First-principles data

GW (G0W0@HSE06) run on Ga6Se5S (space group P3m1, trigonal), 1.5 GPa finished: computed minimum vertical band gap = 2.372 eV
DFT (r2SCAN) run on YGaN2 (space group P2/m, monoclinic), at the lattice parameters of ScGaN2 finished: computed minimum vertical band gap = 1.451 eV